First-principles data

We ran LAK on the (010) surface plane of α-LiBO2 (8.7 Å thick film) and found that its VBM depth below vacuum is 6.78 eV.
We ran HSE06@PBE on a two-dimensional (2D) nanosheet of InGaSeTe (remark: doubtful) and found that its VBM depth below vacuum is 5.15 eV.